| formula | space group | system | method | remark | harmonic frequency calculated in the 64-atom host supercell with one k-point [cm^-1] |
|---|---|---|---|---|---|
| cubic BAs | F-43m | interstitial H next to interstitial H, charge 0, C3v symmetry, local vibrational mode: the highest of 6, mainly a stretch of B-H | HSE06 at r2SCAN's lattice | the cell may be too small | 2627 |